ordered Ga0.4In0.6As(11-20) slab [R3m], thickness t = 6.3 Å by GGA-PBEsol -> surface energy per unit area 0.59 J/m^2
ZrB12 (zirconium dodecaboride) [Fm-3m], (001)-oriented surface, thickness t = 7.4 Å by PET-MAD-S 1.6 (machine-learned potential) -> surface energy per unit area 3.74 J/m^2
Nb3VN4(11-20) slab [P-6m2], thickness t = 7.3 Å by r2SCAN meta-GGA (remark: doubtful: it includes the strain energy of another functional's geometry) -> surface energy per unit area 2.67 J/m^2
hexagonal trisodium antimonide(0001) slab [P6_3/mmc], thickness t = 18.9 Å by GGA-PBE (remark: doubtful: it includes the strain energy of another functional's geometry) -> surface energy per unit area 0.25 J/m^2